First-principles data

At the r²SCAN + Boltzmann transport with a constant mean free path level, L1₂-ordered Pt3Ag (r2SCAN structure) (remark: this method missed its lab check) shows an apparent carrier concentration from the magnitude of the mean Hall coefficient at 295 K of 7.59 ×10²² cm⁻³ and a Hall mobility per nm of mean free path at 295 K of 1.18 cm² V⁻¹ s⁻¹.